First-principles data

DFT-r2SCAN run on Sn3Ti3Sc2(10-12) surface (P6_3/mcm) finished: workfunction = 3.98 eV
strained cells' stresses (r²SCAN) run on CdZnSb3As (P41) finished: longitudinal elastic constant supplied to AMSET = 72 GPa